Calculated properties

With DFT-HSE06, we obtain for interstitial Al in BN (space group F-43m) (charge +1) (remark: from a small supercell, whose images affect the defect strongly) an Al–N distance to the 3 nearest N neighbors of 1.75 angstrom, an Al–N bond-stretching stiffness for each of the 3 N atoms closest to Al of 22.5 eV/Å², a distance between Al and its 4th closest N neighbour of 1.77 angstrom and a bond-stretching force constant k between Al and its 4th closest N atom of 19.8 eV/Å².
With DFT-r2SCAN, we obtain for an interstitial bromine atom in cubic IrAl (space group Pm-3m) (in 1 bar HBr + 1 bar H2, provided no compound precipitates) (remark: not checked against measurements; the real crystal is probably full of vacancies, unlike this ideal one; the small cell strains the interstitial, raising its energy) a log₁₀ solubility of Br (Br/host atomic ratio) at 100 °C of -162.5, a log₁₀ solubility of Br (Br/host atomic ratio) at 400 °C of -92.1 and a log₁₀ solubility of Br (Br/host atomic ratio) at 800 °C of -59.4.
With DFT-r2SCAN, we obtain for an H atom (neighbours Ga at 1.57 Å (which has 3 O); nearest O at 2.26 and 2.42 Å) at an O vacancy with one H 2.5 Å away (charge 0; as H on metal; the missing O was bonded to 2 Ga and 1 Zn; the metals nearest to the vacant site are Ga at 1.7 Å, Ga at 1.8 Å, Zn at 2.4 Å, Ga at 2.9 Å and Ga at 3.1 Å) in amorphous oxide of Ga and Zn in the atomic ratio 5:1 (remark: not checked against measurements; a learned potential made the glass; this form is never the stable one in HSE06) a ¹H isotropic hyperfine coupling constant of 4.3 MHz, a smallest-magnitude eigenvalue of the ¹H hyperfine matrix of 2.4 MHz, an intermediate-magnitude principal value of the ¹H hyperfine tensor of 2.9 MHz and a principal ¹H hyperfine coupling constant of greatest magnitude of 7.5 MHz.
Calculations on a Si vacancy near the interface of SiO2 on 4H-SiC(1-100) (1.1 Å into the 4H-SiC from interface 2, at a site bonded to 3 C + 1 O) with DFT-HSE06 (remark: one site in one model; the defect moves or rebonds away from this site) yield a net spin moment, q = +2 of 0.00 Bohr magnetons and a shortest interatomic distance across the vacant site, O-C, for charge state q = +2 of 1.31 angstrom.
Calculations on diffusion of the interstitial O in bulk RuAl with RPBE (remark: the same calculation in r2SCAN missed its lab check) yield a migration energy barrier of 1.26 eV.
With HISS + transition-state theory with a kT/h prefactor, we obtain for a Ga dangling bond (backed by three As) near the interface of Al2O3 on In0.5Ga0.5As(110) (1.2 Å into the In0.5Ga0.5As from interface 1, the upper (110) face of In0.5Ga0.5As against Al2O3, total charge 0, reaction: Ga-H → bare Ga + H on a nearby anion) (remark: one path at one site in one model; not checked against measurements) a log10 of the zero-point-energy-corrected forward reaction frequency in Hz (s⁻¹) at 125 °C of -22.2, a log10 of the zero-point-energy-corrected forward reaction frequency in Hz (s⁻¹) at 400 °C of -7.6, a decadic logarithm of the ZPVE-corrected rate constant of the reverse reaction in s⁻¹ at 125 °C of 2.0 and a decadic logarithm of the ZPVE-corrected rate constant of the reverse reaction in s⁻¹ at 400 °C of 6.7.
With RPBE on r2SCAN+rVV10 geometries, we obtain for a shorted PbTiO3 FeCAP (P4mm phase, (001) orientation) with SrO-terminated SrRuO3(001) on both sides (17 cation planes thick, ending in TiO2, cubic perovskite SrRuO3 strained to fit the film, abrupt single-domain model, with Nb in place of all the outermost cations at its top interface, polarized away from the top interface, reached by spontaneous reversal from the opposite polarity) (remark: not checked against measurements; sensitive to the k-mesh; carriers spilled into the film in r2SCAN+rVV10, so barriers and fields reflect a pinned band edge, not the interface; electrons in the film probably pin an interface's barrier; sensitive to spin in the reference capacitor; a band edge is near the Fermi level in r2SCAN+rVV10, so carriers may spill into the film in the reference capacitor) a shift of the top interface's electron barrier from the stoichiometric interface's (with the stoichiometric capacitor polarized the opposite way) of 0.39 eV.
Calculations on the reaction F* + H* → HF(g) (recombinative desorption) at the two atoms of one dimer (Si-F and Ge-H) on otherwise Cl-covered Si(001)-2×1 (2.36 nm² cell) with r2SCAN+rVV10 yield a surface-normal dipole of the simulation cell at the TS minus that of the surface before reaction (positive outwards) of 0.11 e Å, a TS partial charge on the reacting Si atom (Hirshfeld partitioning) of 0.14 e, a TS partial charge on the reacting Ge atom (Hirshfeld partitioning) of -0.07 e, a TS partial charge on the reacting F atom (Hirshfeld partitioning) of -0.07 e, a TS partial charge on the reacting H atom (Hirshfeld partitioning) of 0.12 e and an outward dipole moment change Δμ per cell after the reaction step, relative to the surface before it, excluding any gas-phase product of 0.04 e Å.
Calculations on the reaction Zr(N2H4)2* + 4 F* → Zr vacancy + ZrF4(N2H4)2(g) at a top Zr atom (originally bonded to 6 F) on (100) surface of β-ZrF4 (1.54 nm² supercell) with ωB97M-V//r2SCAN+rVV10 (remark: not checked against measurements; a state may be metastable) yield a desorption energy of the etching product of 4.33 eV.
Calculations on an O atom (bonded to 2 In and 1 Ga; 3.59 Å from the defect) at an O vacancy with one H 2.7 Å away (charge -1; as H on metal; the missing O was bonded to 3 In; the metals nearest to the vacant site are Ga at 1.6 Å, In at 2.1 Å, In at 2.1 Å, In at 2.2 Å and In at 3.9 Å) in amorphous 10:1:1 indium-gallium-zinc oxide with HSE06 on r2SCAN geometries (remark: such values missed their lab check; a learned potential made the glass; it may ionize in a larger cell; metals trap two of the electrons, and in HSE06 such forms are almost never as stable as charge +1) yield a ¹⁷O C_Q of 4.76 MHz.
With B2GP-PLYP-D3(BJ)//ωB97X-D3(BJ), we obtain for the gas-phase dissociative electron attachment e⁻ + YCl2(NMe2) → YCl(NMe2)⁻ + Cl (remark: not checked against measurements) a thermochemical onset at 0 K of 4.35 eV.
With r2SCAN + T-matrix and Boltzmann transport, we obtain for Pb on Si's site in beta-Si3N4 (space group P63/m) (neutral, 1e20 defects/cm³, 300 K, relaxation-time approximation) (remark: this method missed its lab check; this method makes the pure crystal's conductivity far too high) a frequency below which phonons contribute 50% of κL of 5.7 THz and a phonon mean-free-path threshold below which 50% of heat conduction occurs of 39 nm.
Calculations on Ba,W-codoped polar orthorhombic ZrO2 (Pca2₁) with 6.25% Ba and 6.25% W on the cation sites (σ = 0, Zr28Ba2W2O64 SQS (one configuration), homogeneous P reversal through P4_2/nmc) with r2SCAN+rVV10 (remark: not checked against measurements; the tetragonal structure is distorted) yield an energy difference between the reversed and initial states at fixed dopant positions of -17.4 meV per formula unit and a switched charge density along c divided by two (Ps) of 39.6 μC/cm².
With LAK ΔSCF on r2SCAN geometries, we obtain for a Ga atom (with a share of the trapped electrons; neighbours O at 1.83, 1.90 and 1.91 Å; nearest metal Ga at 2.48 Å; 1.43 Å from the defect) at an O vacancy (charge 0; the missing O was bonded to 3 Ga; nearest metals Ga at 1.4 Å, Ga at 1.7 Å, Ga at 2.4 Å, Zn at 3.4 Å and Zn at 3.7 Å) in amorphous Ga-Zn oxide (Ga:Zn = 1:2) (remark: not checked against measurements; a learned potential made the glass; includes a lasting rearrangement of the glass) a ΔBE(Ga 2p) relative to the Ga mean in the defect-free film of -0.22 eV.
Calculations on an In atom (bonded to 5 O at 2.05 to 2.28 Å) in amorphous 1:2:1 indium-gallium-zinc oxide (pristine, quenched model 7) with HSE06 on r2SCAN geometries (remark: such values missed their lab check, which had only other elements; a learned potential made the glass) yield a ¹¹⁵In quadrupole coupling C_Q (eQV_zz/h) of -88 MHz.
Calculations on the boron–silicon complex (B_Si–Si_Hf) in hafnon (HfSiO4) (charge 0, spin 1/2, about C1 symmetry, nucleus: Si with 4 O at 1.59 to 1.66 Å, 3.13 Å from the atom with the most spin) with DD-PBE0 on HSE06 geometries (remark: a lower, rearranged state exists; the isotropic part lacks core polarization) yield a ²⁹Si Fermi contact term of 7.27 MHz and an axial spin-dipolar term b of the ²⁹Si A-tensor (A∥ = a_iso + 2b) of 0.79 MHz.
Calculations on Zn2 adsorbed on clean wurtzite ZnO(10-10) (before reaction with the surface) with DFT-PBEsol (remark: the same calculation in r2SCAN+rVV10 missed its lab check) yield an energy difference between heaped or upright and flat-lying structures (former minus latter) of 0.40 eV.
With RPBE, we obtain for an isolated Sn adatom on clean β-Mo2N(001) (remark: the same calculation in r2SCAN+rVV10 missed its lab check on barriers) a lowest hopping diffusion barrier of 0.916 eV.
Calculations on a beryllium-on-titanium substitution in rhombohedral Pb2ZrTiO6 (space group R3m) (dopant-favourable growth limit, (Δμ_Be, Δμ_Ti) = (-4.85, -8.05) eV with respect to the elements) with r2SCAN with HSE06 band edges (remark: not checked against measurements) yield a formation energy at the VBM for charge state -2 of 4.71 eV and a formation energy with the Fermi level at midgap of 0.83 eV.
Calculations on the gallium–germanium complex (Ga_Al–Ge_Al) in alpha-Al2O3 (space group R-3c) (charge 0, spin 1/2, about C3 symmetry, nucleus: Ga with 6 O at 1.90 to 2.05 Å, part of the defect, 2.79 Å from the atom with the most spin) with DFT-HSE06 (remark: this charge is never the stable one; the isotropic part lacks core polarization) yield an isotropic hyperfine parameter a(⁶⁹Ga) of -9.23 MHz and a dipolar hyperfine coupling T(⁶⁹Ga) (A∥ = A_iso + 2T) of 0.53 MHz.
Calculations on a lithium-on-antimony substitution in rhombohedral Sb2Te3 (space group R-3m) (dopant-favourable growth limit, (Δμ_Li, Δμ_Sb) = (-1.77, -0.33) eV with respect to the elements) with r2SCAN+rVV10 with HSE06 band edges (remark: an unsure finite-size correction; not checked against measurements) yield a formation energy at the VBM for charge state -2 of 0.13 eV and a formation energy with the Fermi level at midgap of -0.30 eV.
Calculations on the tellurium–zinc complex (Te_Si–Zn_Si) in Si (charge +1, spin 1/2, about Cs symmetry, nucleus: Si with 4 Si at 2.35 to 2.36 Å, 3.78 Å from the atom with the most spin, mean of 2 alike) with PBEsol on HSE06 geometries (remark: probably depends on the cell's size; the isotropic part lacks core polarization) yield a ²⁹Si Fermi contact term of -2.67 MHz and an axial spin-dipolar term b of the ²⁹Si A-tensor (A∥ = a_iso + 2b) of -1.81 MHz.
Calculations on Cl on P's site in zinc-blende GaP (space group F-43m) (net spin 0 μB at charge +2 and 1 μB at charge +1) with DFT-r2SCAN (remark: one charge is never the lowest (negative U); such barriers missed their lab check, and real ones can be far lower) yield a classical electron capture barrier at charge +2 from the configuration coordinate diagram of 1.65 eV and a Marcus-theory energy barrier to electron capture, initial charge +2 of 1.19 eV.
With DFT-HSE06, we obtain for the nitrogen–vacancy complex (N_O–V_O) in MgO (charge +2, spin 1/2, about C2 symmetry, nucleus: Mg with 5 O at 2.03 to 2.11 Å and 1 N at 2.19 Å, 2.19 Å from the atom with the most spin, mean of 2 alike) (remark: the isotropic part lacks core polarization) a ²⁵Mg A-tensor eigenvalue closest to zero of -2.37 MHz, a principal value of A(²⁵Mg) with the second-largest magnitude of -2.38 MHz and a largest-magnitude principal value of the ²⁵Mg hyperfine tensor of -8.04 MHz.